[HSE06] tetragonal Pt3ReY2Si4 (space group P-4m2): density of states N(E) averaged over approximately EF ± 0.2 eV = 0.268 states/eV per atom, arithmetic mean of the Voigt and Reuss shear moduli = 74.13 GPa, isotropic Young's modulus in the Voigt–Reuss–Hill (VRH) scheme = 195.1 GPa, second-order elastic constant C11 = 287.3 GPa, second-order elastic constant C12 = 114.0 GPa, second-order elastic constant C13 = 132.2 GPa
[PBEsol+DMFT] tetragonal Co5Y2Sb2 (space group P4/mmm): maximum PM-phase persistent d-shell moment = 1.060 μB, highest instantaneous on-site magnetic moment of the d electrons = 1.645 μB, quasiparticle mass enhancement = 2.207
[PET-OMat-S (machine-learned potential)] Co2In3 (space group P-3m1): bulk elastic modulus = 97 GPa
[LDA] TaW3SSe7 (space group P3m1): theoretical bandgap energy = 0.00 eV